Calculated properties

Q: What does N12-SX give for the (0001) surface of Sr3CoC3N3 in P63/m (5.3 Å film)?
A: The calculated E_g (direct) is 1.081 eV.

Q: What does PBEsol+SOC give for the cesium gallium bromide CsGaBr4 in Pnma?
A: The formation energy from the elements is -1.4 eV/atom.

Q: What does r2SCAN give for intermetallic Ta2Mn3Au in P6_3/mmc?
A: The average volume per atom is 14 A^3/atom.

Task: estimate the r2SCAN result for P substituting for O in Sr2AlNbO6 in Fm-3m (1 in 24).
Answer: ⟨d⟩ from the doped site to its 2 NNs 2.257 Å and per-atom volume change ΔV/V_0 4.697 %

Task: estimate the PBEsol result for the (100) surface of Ta2NbMo5 in I4/mmm (9.0 Å film).
Answer: N(E) within ~0.2 eV of E_F 0.804 states/eV per atom

Q: What does PBEsol+DMFT give for Tl2VCl6 in Fm-3m?
A: The maximum long-time d-shell magnetic moment in the paramagnetic phase is 1.069 Bohr magnetons and the highest instantaneous on-site magnetic moment of the d electrons is 1.679 Bohr magnetons.

Q: What does HSEsol give for a neutral Al interstitial in Mg3Al2Se6 in R3 (33-atom cell) (remark: doubtful: a missing or small moment may come from starting with too little spin, or none)?
A: The calculated largest E_g near the Fermi energy is 1.411 eV, the calculated HOMO-LUMO energy gap ΔE_HL is 0.000 eV, the total magnetic moment per cell is 0.000 Bohr magnetons and the largest local magnetic moment (spin contribution) is 0.000 Bohr magnetons.

Q: What does PET-OMat-S (machine-learned potential) give for the (110) surface of RhPd8 in I4/mmm (11.6 Å film)?
A: The surface energy σ is 1.5 J/m^2.

Q: What does vdW-DF2 give for neutral V_Rh in intermetallic Rh2CuAl8 in C2/m (33-atom simulation cell)?
A: The N(E) within ~0.4 eV of E_F is 0.306 states/eV per atom.

Task: estimate the r2SCAN result for the (100) surface plane of zirconium tantalum carbide ZrTaC2 in P4/nmm (9.6 Å thick layer).
Answer: surface energy σ 3.3 J/m^2

Q: What does LDA give for the (010) surface plane of calcium magnesium sulfide Ca2MgS3 in Immm (13.8 Å thick layer)?
A: The EA is 2.7 eV.

Task: estimate the BEEF-vdW result for the (110) intermetallic WPt3Ni surface in C2/c (8.4 Å thick layer) (remark: doubtful: it includes the strain energy of another functional's geometry).
Answer: surface energy σ 2.1 J/m^2

Task: estimate the PBEsol result for the (111) Cu3Au-type PtNi3 surface (4.2 Å thick layer).
Answer: N(E) within ~0.2 eV of E_F 1.790 states/eV per atom, spin polarization near the Fermi level -76.68 %, largest local magnetic moment (spin contribution) 0.745 Bohr magnetons and μ_orb of the most magnetic element 0.028 Bohr magnetons

Q: What does PET-MAD-S 1.6 (machine-learned potential) give for the (100) surface plane of indium selenide In3Se2 in Fdd2 (9.1 Å thick layer)?
A: The surface energy σ is 0.2 J/m^2.

Task: estimate the HSE06 result for the (001) surface plane of magnesium vanadium oxide Mg4VO5 in I4/m (6.4 Å thick layer) (remark: not the ground state).
Answer: magnetic moment per atom 0.3 μB per atom

Task: estimate the LDA result for a neutral Mg vacancy in Mg2Zr2Ti in I4/mmm (65-atom cell).
Answer: N(E) within ~0.4 eV of E_F 0.774 states/eV per atom

Task: estimate the PBEsol result for intermetallic MnAu7 in I4/mmm.
Answer: a-axis lattice constant 5.759 Å and unit-cell edge length c 8.091 Å

Task: estimate the SevenNet-l3i5 (machine-learned potential) result for the magnesium lanthanum hafnium oxide MgLa2HfO6 in R-3.
Answer: lowest ω_opt(Γ) (< 0 if imaginary) -40.69 1/cm

Q: What does SevenNet-l3i5 (machine-learned potential) give for Y7In2Se3 in C2/m (remark: doubtful: the cell and its end members may not have kept one structure)?
A: The In3Se–Y3Se mixing energy (R-3m endmembers as reference) is -256.8 meV atom⁻¹.

Task: estimate the PBEsol result for the magnesium carbide MgC2 in P4_2/mnm.
Answer: average volume per atom 13 A^3/atom

Q: What does PBEsol give for intermetallic In5Sn in R32 (remark: without LO-TO splitting)?
A: The highest Γ-point phonon frequency is 120 1/cm.

Task: estimate the WC result for the (110) Heusler ScCu2Ga surface in Fm-3m (10.8 Å thick layer).
Answer: N(E) within ~0.2 eV of E_F 0.507 states/eV per atom

Q: What does PBEsol give for Sc_Nb in intermetallic NbPt6In in P4/mmm (1/4 substitution)?
A: The N(E) within ~0.4 eV of E_F is 0.422 states/eV per atom.

Task: estimate the PBEsol result for the (101) intermetallic Nb2Rh surface in I4/mcm (6.0 Å thick layer).
Answer: surface energy σ 2.6 J/m^2